Simulation summary

ordered Sb<sub>2</sub>Se<sub>1.5</sub>Te<sub>1.5</sub>, As-for-Se substitution (AsSe) (6-fold site) in a sheet, 1 in every 6 substituted by DFT (PBEsol) (remark: doubtful) -> net spin moment of the cell 0.203 μB, largest spin moment on one atom 0.016 μB
ordered In<sub>0.5</sub>Al<sub>0.5</sub>P [P-4m2, tetragonal], neutral vacancy on the In sublattice (VIn), 32 atoms per supercell by RPBE (remark: doubtful: the moment doesn't fit the electron count, so bands are partly filled on this k-mesh) -> net spin moment of the cell 0.776 μB, largest spin moment on one atom 0.129 μB
Ba<sub>2</sub>H<sub>3</sub>NO<sub>6</sub> [P-62m, hexagonal], neutral vacancy on the H sublattice (VH), 24 atoms per supercell by DFT (PBEsol) -> net spin moment of the cell 1.002 μB, largest spin moment on one atom 0.713 μB
indium gallium aluminum phosphide (InGa<sub>3</sub>Al<sub>2</sub>P<sub>6</sub>) [P1, triclinic], neutral P interstitial (P<sub>i</sub>), 24 atoms per supercell by PBEsol+D3 (remark: doubtful) -> net spin moment of the cell 0.000 μB, largest spin moment on one atom 0.000 μB
gallium aluminum oxide (GaAlO<sub>3</sub>) [R32, rhombohedral], neutral vacancy on the Ga sublattice (VGa), 40 atoms per supercell by PBEsol+D3(BJ) -> net spin moment of the cell 3 μB, largest spin moment on one atom 0.427 μB
CNNaO [R3m, rhombohedral], neutral vacancy on the Na sublattice (VNa), 32 atoms per supercell by PBEsol+D3(BJ) -> net spin moment of the cell 1 μB, largest spin moment on one atom 0.121 μB
O<sub>3</sub>PbS<sub>3</sub>Sb<sub>2</sub> [Cm, monoclinic], neutral vacancy on the Sb sublattice (VSb), 27 atoms per supercell by DFT-LDA -> net spin moment of the cell 1 μB, largest spin moment on one atom 0.248 μB
ordered YSc<sub>0.5</sub>In<sub>0.5</sub>N<sub>2</sub> [C2/m, monoclinic], neutral vacancy on the In sublattice (VIn), 32 atoms per supercell by DFT (PBEsol) (remark: doubtful: the moment doesn't fit the electron count, so bands are partly filled on this k-mesh) -> net spin moment of the cell 1.784 μB, largest spin moment on one atom 0.208 μB
Au<sub>3</sub>NbSSe<sub>3</sub> [R3m, rhombohedral], W-for-Nb substitution (WNb), 1 in every 4 substituted by DFT (PBE) (remark: doubtful) -> net spin moment of the cell 0.470 μB, largest spin moment on one atom 0.170 μB
InGa2Al2N5 [Cm], neutral N vacancy (next to 3 Ga and 1 In), 30-atom cell by WC (remark: doubtful) -> net spin moment of the cell 0.938 μB
ordered MgS<sub>0.5</sub>Se<sub>0.5</sub> [P3m1, trigonal], Sb-for-Se substitution (SbSe), 1 in every 9 substituted by DFT (r2SCAN) -> net spin moment of the cell 1 μB, largest spin moment on one atom 0.287 μB
ordered Ba<sub>0.5</sub>Ca<sub>0.5</sub>F<sub>2</sub> [R-3m, rhombohedral], Lu-for-Ba substitution (LuBa), 1 in every 4 substituted by PBEsol+D3(BJ) (remark: doubtful) -> net spin moment of the cell 0.112 μB, largest spin moment on one atom 0.025 μB